First-principles data

compound	system	theory	remark	result
shorted capacitor of polar (Pca21) Hf0.5Zr0.5O2 (001) on Ti-ended TiN(111) and under Ta-ended TaN(111)	8 cation planes thick, ordered alloy, rock-salt TiN and rock-salt TaN strained to fit the film, abrupt single-domain model, polarization counted from cubic fluorite, polarized toward the top interface, planes counted from the interface that the polarization points away from	r2SCAN+rVV10	not checked against measurements	out-of-plane polar cation-anion offset in cation plane 2 0.31 Å; out-of-plane polar cation-anion offset in cation plane 3 0.32 Å; out-of-plane polar cation-anion offset in cation plane 4 0.32 Å; out-of-plane polar cation-anion offset in cation plane 5 0.32 Å; out-of-plane polar cation-anion offset in cation plane 6 0.33 Å; out-of-plane polar cation-anion offset in cation plane 7 0.32 Å
Rh(111)/Pca2_1-Hf<sub>0.5</sub>Zr<sub>0.5</sub>O<sub>2</sub>(111)/Rh(111) junction in short circuit	6 cation planes thick, ordered alloy, fcc Rh strained to fit the film, abrupt single-domain model, polarization counted from cubic fluorite, with 1 O removed for each outermost cation at its top interface, polarized away from the top interface, planes counted from the interface that the polarization points away from	r2SCAN+rVV10	not checked against measurements	out-of-plane polar cation-anion offset in cation plane 2 0.19 Å; out-of-plane polar cation-anion offset in cation plane 3 0.19 Å; out-of-plane polar cation-anion offset in cation plane 4 0.20 Å; out-of-plane polar cation-anion offset in cation plane 5 0.19 Å; out-of-plane polar cation-anion offset in cation plane 6 0.25 Å
short-circuited RuO<sub>2</sub>(100)/HfO<sub>2</sub>(001)/RuO<sub>2</sub>(100) capacitor with a polar Pca2_1 film and O-terminated electrodes	8 cation planes thick, rutile RuO2 strained to fit the film, abrupt single-domain model, polarization counted from cubic fluorite, polarized from bottom to top, with one O moved from the film's outermost layer into the electrode at the bottom interface, one per 79 Å², neutral cell, planes counted from the interface that the polarization points away from	r2SCAN+rVV10	not checked against measurements; an electrode reconstructed	out-of-plane polar cation-anion offset in cation plane 2 0.22 Å; out-of-plane polar cation-anion offset in cation plane 3 0.24 Å; out-of-plane polar cation-anion offset in cation plane 4 0.24 Å; out-of-plane polar cation-anion offset in cation plane 5 0.24 Å; out-of-plane polar cation-anion offset in cation plane 6 0.23 Å; out-of-plane polar cation-anion offset in cation plane 7 0.23 Å
a shorted capacitor of polar (Pca21) Hf0.5Zr0.5O2 (001) on Ti-ended TiN(111) and under RuAl(110)	8 cation planes thick, ordered alloy, rock-salt TiN and CsCl-type RuAl strained to fit the film, abrupt single-domain model, polarization counted from cubic fluorite, polarized toward the top interface, planes counted from the interface that the polarization points away from	r2SCAN+rVV10	not checked against measurements	out-of-plane polar cation-anion offset in cation plane 2 0.31 Å; out-of-plane polar cation-anion offset in cation plane 3 0.32 Å; out-of-plane polar cation-anion offset in cation plane 4 0.32 Å; out-of-plane polar cation-anion offset in cation plane 5 0.33 Å; out-of-plane polar cation-anion offset in cation plane 6 0.33 Å; out-of-plane polar cation-anion offset in cation plane 7 0.34 Å
short-circuited TiN(111)/Hf<sub>0.5</sub>Zr<sub>0.5</sub>O<sub>2</sub>(001)/TiN(111) capacitor with a polar Pca2_1 film and Ti-terminated electrodes	8 cation planes thick, ordered alloy, rock-salt TiN strained to fit the film, abrupt single-domain model, polarization counted from cubic fluorite, polarized from bottom to top, with one added O atom between cation planes 1 and 2 from the bottom, one per 79 Å², neutral cell, planes counted from the interface that the polarization points away from	r2SCAN+rVV10	not checked against measurements; the film became distorted at an interface	out-of-plane polar cation-anion offset in cation plane 2 0.26 Å; out-of-plane polar cation-anion offset in cation plane 3 0.20 Å; out-of-plane polar cation-anion offset in cation plane 4 0.22 Å; out-of-plane polar cation-anion offset in cation plane 5 0.22 Å; out-of-plane polar cation-anion offset in cation plane 6 0.22 Å; out-of-plane polar cation-anion offset in cation plane 7 0.14 Å
ferroelectric o-phase (Pca21) ZrO<sub>2</sub> (001) layer between two grounded Ru (0001) contacts	8 cation planes thick, hcp Ru strained to fit the film, abrupt single-domain model, polarization counted from cubic fluorite, polarized from bottom to top, with one O moved from the film's outermost layer into the electrode at the top interface, one per 80 Å², neutral cell, planes counted from the interface that the polarization points away from	r2SCAN+rVV10	not checked against measurements; the electrode is strained by up to 5.5%	out-of-plane polar cation-anion offset in cation plane 2 0.29 Å; out-of-plane polar cation-anion offset in cation plane 3 0.30 Å; out-of-plane polar cation-anion offset in cation plane 4 0.30 Å; out-of-plane polar cation-anion offset in cation plane 5 0.31 Å; out-of-plane polar cation-anion offset in cation plane 6 0.31 Å; out-of-plane polar cation-anion offset in cation plane 7 0.33 Å
short-circuited IrO<sub>2</sub>(100)/Hf<sub>0.5</sub>Zr<sub>0.5</sub>O<sub>2</sub>(001)/IrO<sub>2</sub>(100) capacitor with a polar Pca2_1 film and O-terminated electrodes	8 cation planes thick, ordered alloy, rutile IrO2 strained to fit the film, abrupt single-domain model, polarization counted from cubic fluorite, with 1 O added for each outermost cation at its top interface, polarized toward the top interface, planes counted from the interface that the polarization points away from	r2SCAN+rVV10	not checked against measurements	out-of-plane polar cation-anion offset in cation plane 2 0.32 Å; out-of-plane polar cation-anion offset in cation plane 3 0.34 Å; out-of-plane polar cation-anion offset in cation plane 4 0.34 Å; out-of-plane polar cation-anion offset in cation plane 5 0.35 Å; out-of-plane polar cation-anion offset in cation plane 6 0.37 Å; out-of-plane polar cation-anion offset in cation plane 7 0.39 Å